When hexagonal Au1 In1 O4 Zn2 (space group #194) is calculated with the RPA on a reaction (on r2SCAN's orbitals, with some energies from r2SCAN) (remark: with the correction of another form of a product), the energy required to release solid zinc in the random-phase approximation is 3.32 eV per Zn atom.